* InGaZnO4 (amorphous, low density, 5.53 g/cm³), Ga atom (with a share of the trapped electrons; neighbours O at 1.88, 1.93 and 1.95 Å; nearest metal Zn at 2.55 Å; 1.63 Å from the defect) at an O vacancy (charge 0; the missing O was bonded to 1 In, 1 Ga and 2 Zn; nearest metals Ga at 1.6 Å, Zn at 1.8 Å, In at 2.2 Å, Zn at 2.6 Å and Ga at 3.5 Å): DFT (r2SCAN) (remark: not checked against measurements; a learned potential made the glass; with the core hole its sign may differ) initial-state Ga 1s binding-energy shift (relative to its element's mean in the defect-free film) 0.12 eV, initial-state Ga 1s binding-energy shift (relative to the same atom without the defect) 0.09 eV